First-principles data

Calculations on an O atom (bonded to 1 In, 1 Ga and 1 Zn; 2.40 Å from the defect) at an O vacancy (charge 0; the missing O was bonded to 1 In, 1 Ga and 1 Zn; nearest metals Zn at 1.7 Å, In at 1.7 Å, Ga at 2.8 Å, In at 3.1 Å and Ga at 3.3 Å) in amorphous InGaZnO4 of low density (5.24 g/cm³) with HSE06 on r2SCAN geometries (remark: such values missed their lab check; a learned potential made the glass) yield a C_Q (e²qQ/h) of ¹⁷O of 4.85 MHz.